Simulation summary

When neutral boron at an interstitial site in Co₂Ni₂Si₇Ge (Fmm2) (24-atom cell, chemical potentials of the pure elements) is calculated with r2SCAN meta-GGA, the energy of formation is 3.62 eV.
When a neutral N interstitial in HfZr3CN3 (Amm2) (32-atom cell, from the pure elements) is calculated with DFT (PBEsol), the energy of formation is 2.55 eV.
We ran r2SCAN meta-GGA on a neutral Cd vacancy in PbCdTe2 (R-3m) (28-atom cell, from the pure elements) and found that its energy of formation is 1.54 eV.
We ran PET-OMAD-S (machine-learned potential) on a neutral N vacancy (next to 2 Ta and 4 Ti) in TiTa2Nb2N5 (I4/mmm) (50-atom cell, from the pure elements) and found that its energy of formation is 2.61 eV.
We ran DFT (PBE) on a neutral vacancy on the silicon sublattice (site 2 of 2) in NbSi₂C₃ (P3m1) (24-atom cell, chemical potentials of the pure elements) and found that its energy of formation is 4.82 eV.
When a neutral vacancy on the lead sublattice (site 1 of 2) in MgGePb₂N₄ (I4̄) (32-atom cell, chemical potentials of the pure elements) is calculated with DFT (PBE) (remark: doubtful: it includes the strain energy of another functional's geometry), the energy of formation is 0.82 eV.
We ran DFT (PBEsol) on a neutral Ge-on-Sn antisite in SnGeO4 (Cmmm) (24-atom cell, from the pure elements) and found that its energy of formation is 0.11 eV.
When a neutral germanium antisite on the lead site (site 2 of 3) in Pb₃GeSi₃C₅ (P3m1) (36-atom cell, chemical potentials of the pure elements) is calculated with DFT-LDA (remark: doubtful: it includes the strain energy of another functional's geometry), the energy of formation is -1.40 eV.
When a neutral Sb-on-Te antisite (next to 3 Ge and 3 Te) in hexagonal GeSb2Te4 (R-3m) (28-atom cell, from the pure elements) is calculated with DFT (PBE), the energy of formation is 0.33 eV.
When a neutral nickel antisite on the zirconium site in cubic Laves phase ZrNi₂ (24-site supercell, μ_Ni at the Ni-rich limit) is calculated with MACE-MPA-0 (machine-learned potential), the energy of formation is -1.40 eV.
We ran PET-MAD-S 1.6+D3(BJ) (machine-learned potential) on a neutral Na-on-Si antisite in NaSi2 (P4132) (24-atom cell, Na-rich) and found that its energy of formation is 0.80 eV.
We ran PET-OMAD-S (machine-learned potential) on a neutral Pb vacancy in Y5Pb3 (P63/mcm) (32-atom cell, Pb-rich) and found that its energy of formation is 2.90 eV.
When a neutral Te-on-C antisite in Zn5C2Te (P31m) (under -2% of biaxial strain in the (0001) plane (on the ordered crystal's own axes), 24-atom cell, from the pure elements) is calculated with DFT (PBE), the energy of formation is 0.52 eV.
When neutral fluorine at an interstitial site in MgCdZn₄O₆ (P1) (24-atom cell, chemical potentials of the pure elements) is calculated with RPBE (remark: doubtful: it includes the strain energy of another functional's geometry), the energy of formation is 0.17 eV.
When a neutral germanium antisite on the tin site in SnGeSiN₄ (Cm) (28-atom cell, chemical potentials of the pure elements) is calculated with PET-OMat-S+D3(BJ) (machine-learned potential), the energy of formation is -0.84 eV.
We ran MACE-MPA-0 (machine-learned potential) on neutral hydrogen at an interstitial site in ordered In₀.₅Ga₀.₅N (P3m1) (36-atom cell, chemical potentials of the pure elements) and found that its energy of formation is 0.79 eV.
We ran DFT (PBE) on a neutral vacancy on the oxygen sublattice (next to 2 Ir and 1 W) in WIrO₄ (Cmmm) (24-atom cell, chemical potentials of the pure elements) (remark: doubtful: it includes the strain energy of another functional's geometry) and found that its energy of formation is 3.63 eV.
We ran r2SCAN meta-GGA on a neutral As-on-P antisite (site 3 of 5) in a sheet of Ge5SiAsP5 (36-atom cell, from the pure elements) (remark: doubtful: it includes the strain energy of another functional's geometry) and found that its energy of formation is -0.07 eV.
When a neutral tellurium antisite on the tin site (next to 6 S) in ordered SnS₁.₅Te₀.₅ (P3m1) (24-atom cell, chemical potentials of the pure elements) is calculated with r²SCAN+D3(BJ), the energy of formation is 1.83 eV.
We ran SevenNet-l3i5 (machine-learned potential) on a neutral vacancy on the silicon sublattice (site 7 of 9) in ordered Ge₀.₁Si₀.₉ (Cm) (30-site supercell, μ_Si at the Si-rich limit) and found that its energy of formation is 2.16 eV.
We ran PET-OMat-S (machine-learned potential) on a neutral vacancy on the indium sublattice (site 2 of 2) in Ni₆In₂BiSb (P2) (30-atom cell, chemical potentials of the pure elements) and found that its energy of formation is 2.50 eV.
We ran DFT (PBEsol) on a neutral vacancy on the zirconium sublattice in ordered Hf₀.₅Zr₀.₅O₂ (P4̄m2) (24-atom cell, chemical potentials of the pure elements) (remark: doubtful: it includes the strain energy of another functional's geometry) and found that its energy of formation is 16.68 eV.
When a neutral Te-on-Cd antisite (site 4 of 4) in Cd7HgSe6Te2 (Amm2) (32-atom cell, from the pure elements) is calculated with PET-OMAD-S (machine-learned potential), the energy of formation is 2.56 eV.
We ran DFT (PBEsol) on a neutral vacancy on the manganese sublattice in SrMn₂P₂ (P3̄m1) (30-atom cell, chemical potentials of the pure elements) and found that its energy of formation is 1.54 eV.
We ran PET-OMat-S (machine-learned potential) on a neutral selenium antisite on the tellurium site (6-fold site) in a sheet of Sc₂SeTe₂ (35-atom cell, chemical potentials of the pure elements) and found that its energy of formation is -0.64 eV.
We ran PET-OMAD-S (machine-learned potential) on a neutral vacancy on the tellurium sublattice in 1T-PtTe₂ (27-site supercell, μ_Te at the Te-rich limit) and found that its energy of formation is 2.03 eV.
When a neutral indium antisite on the gallium site (site 1 of 3) in InGa₃SeS₃ (P3m1) (32-atom cell, chemical potentials of the pure elements) is calculated with MACE-MPA-0+D3(BJ) (machine-learned potential), the energy of formation is 0.29 eV.
We ran r2SCAN meta-GGA on a neutral carbon antisite on the silicon site (site 2 of 2) in TiSiC₂ (P3m1) (32-atom cell, chemical potentials of the pure elements) and found that its energy of formation is 5.07 eV.
We ran DFT (PBEsol) on a neutral vacancy on the gallium sublattice (3-fold site) in Ga₃AsN₂ (Cmc2₁) (36-atom cell, chemical potentials of the pure elements) and found that its energy of formation is 4.66 eV.
When a neutral selenium antisite on the tungsten site (next to 6 S) in WMoS₂Se₂ (P3m1) (36-atom cell, chemical potentials of the pure elements) is calculated with PET-OMat-S (machine-learned potential) (remark: doubtful: it includes the strain energy of another functional's geometry), the energy of formation is 5.60 eV.
We ran MACE-MPA-0 (machine-learned potential) on a neutral Ti vacancy in Ti2AlN (P63/mmc) (32-atom cell, from the pure elements) and found that its energy of formation is 3.44 eV.
We ran r²SCAN+D3(BJ) on a neutral vacancy on the selenium sublattice (site 1 of 2) in γ-GaSe (R3m) (-1.5% biaxial (0001) strain, 28-atom supercell, Se-rich conditions) (remark: doubtful: it includes the strain energy of another functional's geometry) and found that its energy of formation is 2.99 eV.